Simulation summary

Crystal; Case; Functional; Remark; Result
gaseous Zr(NMe2)(OH); name: (dimethylamido)(hydroxo)zirconium; B2GP-PLYP-D3(BJ)//ωB97X-D3(BJ); "not checked against measurements; a ground state's spin is unsure"; "vertical ionization energy 5.88 eV; adiabatic ionization energy 5.56 eV"
gaseous SiH3Ph; name: phenylsilane; r2SCAN-D4//ωB97X-D3(BJ); not checked against measurements; "vertical ionization energy 9.08 eV; adiabatic ionization energy 8.86 eV"
gaseous SiCl(OSiH3); name: chloro(siloxo)silicon; ωB97M-V//ωB97X-D3(BJ); not checked against measurements; "vertical ionization energy 9.90 eV; adiabatic ionization energy 9.13 eV; vertical electron affinity 0.23 eV; adiabatic electron affinity 0.59 eV; anion vertical detachment energy 0.88 eV"
gaseous GaH(OMe); name: hydrido(methoxo)gallium; PBE0-D3(BJ)//ωB97X-D3(BJ); not checked against measurements; "vertical ionization energy 8.13 eV; adiabatic ionization energy 7.12 eV; vertical electron affinity 0.97 eV; adiabatic electron affinity 1.45 eV; anion vertical detachment energy 1.81 eV"